fcc elemental silver; BLYP; density of states within about 0.2 eV of the Fermi level 0.277 states/eV per atom; mean Fermi velocity 14.29 10⁵ m/s; Drude plasma energy (mean over directions) 8.898 eV; resistivity times mean free path, ρλ (mean over directions) 9.068 10⁻¹⁶ Ω m² [observed: plasma energy = 9.12 eV (Drude model)]